Within HSE06, O-site F neighboring La-site Si in hexagonal lanthanum oxide (charge +1, spin 1/2, on the O site with 6 La at a mean 2.73 Å, about C1 symmetry, nucleus: La with 6 O at 2.33 to 2.83 Å and 1 F at 2.73 Å, with the most spin) (remark: hardly checked against measurements for such a metal; this charge is never the stable one; the cell is far too small for this state; the orbital term is left out, and may be large; the isotropic part lacks core polarization) is found to have a principal ¹³⁹La hyperfine coupling of smallest magnitude of 53.3 MHz, a middle eigenvalue of the ¹³⁹La hyperfine interaction tensor (ordered by absolute value) of 54.9 MHz and an eigenvalue of the ¹³⁹La hyperfine interaction tensor with the largest absolute value of 89.6 MHz.